At the r²SCAN level, the 13 O atoms (those within 4 Å of the defect) at an O vacancy (charge 0; the missing O was bonded to 3 In; nearest metals In at 1.8 Å, In at 1.9 Å, In at 2.4 Å, Zn at 3.0 Å and In at 3.8 Å) in a-In-Zn-O (cation ratio In:Zn = 5:1) (remark: not checked against measurements; a learned potential made the glass) shows a mean initial-state ΔEB(O 1s) relative to the same atoms with no defect of 0.01 eV.